{"formula": "ordered WSe₁.₅Te₀.₅", "sg": "P3m1", "case": "pressurized to 4 GPa", "xc": "rev-vdW-DF2", "volume change [%]": -6.748}